Calculated properties

According to r²SCAN, NiF3 in P312, No. 149 has a crystallographic density D_x of 3.76 g/cm³, an E_compound − E_competing phases of 64 meV atom⁻¹ and a cohesive energy of 3.71 eV atom⁻¹.

According to r²SCAN, Y2NbBe4S in P-6m2 has a crystallographic density D_x of 4.41 g/cm³, an E_compound − E_competing phases of 43 meV atom⁻¹, a cohesive energy of 4.79 eV atom⁻¹ and a DOS at the Fermi level of 0.27 per eV per atom.

According to r²SCAN+rVV10, Ta2O3F4 in P21/m, No. 11 has a crystallographic density D_x of 7.04 g/cm³, an E_compound − E_competing phases of 85 meV atom⁻¹ and a cohesive energy of 6.48 eV atom⁻¹.

At the r²SCAN level, ThCoB4 in P4/mmm, No. 123 shows a crystallographic density D_x of 8.79 g/cm³, a cohesive energy of 6.53 eV atom⁻¹ and a DOS at the Fermi level of 0.309 per eV per atom.

According to r²SCAN, C15 HfFe2 in Fd-3m, No. 227 has a crystallographic density D_x of 11.09 g/cm³, an E_compound − E_competing phases of -110 meV atom⁻¹, a cohesive energy of 5.49 eV atom⁻¹ and a DOS at the Fermi level of 0.47 per eV per atom.

At the r²SCAN level, Li3Mg2Hg2 in R-3m, No. 166 shows a crystallographic density D_x of 5.82 g/cm³, an E_compound − E_competing phases of 29 meV atom⁻¹, a cohesive energy of 1.57 eV atom⁻¹ and a DOS at the Fermi level of 0.30 per eV per atom.

At the r²SCAN level, YMnGe in Pnma shows a crystallographic density D_x of 6.00 g/cm³, a cohesive energy of 4.45 eV atom⁻¹ and a DOS at the Fermi level of 0.86 per eV per atom.

According to r²SCAN+U, WF3 in R-3 has a crystallographic density D_x of 6.82 g/cm³ and an E_compound − E_competing phases of 89 meV atom⁻¹.

According to r²SCAN, CsK2CoO2 in I4/mmm, No. 139 has a crystallographic density D_x of 3.72 g/cm³, an E_compound − E_competing phases of -24 meV atom⁻¹ and a cohesive energy of 3.35 eV atom⁻¹.

At the r²SCAN+rVV10 level, Ba2H3Cl in P-3m1, No. 164 shows a crystallographic density D_x of 4.30 g/cm³, an E_compound − E_competing phases of 2 meV atom⁻¹ and a cohesive energy of 3.42 eV atom⁻¹.

At the rev-vdW-DF2 level, ZrCl in P-3m1 shows a crystallographic density D_x of 4.79 g/cm³, an E_compound − E_competing phases of 50 meV atom⁻¹ and a DOS at the Fermi level of 0.70 per eV per atom.

According to r²SCAN, TlGaO2 in P212121, No. 19 has a crystallographic density D_x of 7.99 g/cm³, an E_compound − E_competing phases of 16 meV atom⁻¹ and a cohesive energy of 4.21 eV atom⁻¹.

According to r²SCAN, LuMnCoSi2 in I-4m2, No. 119 has a crystallographic density D_x of 7.74 g/cm³, an E_compound − E_competing phases of 30 meV atom⁻¹, a cohesive energy of 4.98 eV atom⁻¹ and a DOS at the Fermi level of 0.43 per eV per atom.

At the r²SCAN+rVV10 level, WHg2P2S2 in P3m1 shows a crystallographic density D_x of 8.04 g/cm³, an E_compound − E_competing phases of 30 meV atom⁻¹ and a cohesive energy of 3.67 eV atom⁻¹.

According to r²SCAN, Ni3Bi2S2 in Pmmn, No. 59 has a crystallographic density D_x of 8.56 g/cm³, an E_compound − E_competing phases of 23 meV atom⁻¹, a cohesive energy of 3.79 eV atom⁻¹ and a DOS at the Fermi level of 0.29 per eV per atom. Experiment gives Ni3Bi2S2 (parkerite, Pmc21) a density of 8.4 g/cm³.

According to PBE, BaReN3 in Cmcm, No. 63 (nonmagnetic calculation) has a crystallographic density D_x of 6.65 g/cm³ and a cohesive energy of 5.52 eV atom⁻¹.